1. hydroxylated anatase TiO2(001) surface (4.7 terminal OH/nm²), surface Ti atom (bonded to 6 O; 1.5 Å below the adsorbate-free surface's top heavy atom) beside intact adsorbed SiCl4, at a coverage of 0.78/nm²: r2SCAN+rVV10 (remark: the real surface's full reconstruction is left out) minimum Ti–O bond length 1.80 Å, largest bond length d(Ti–O) 2.15 Å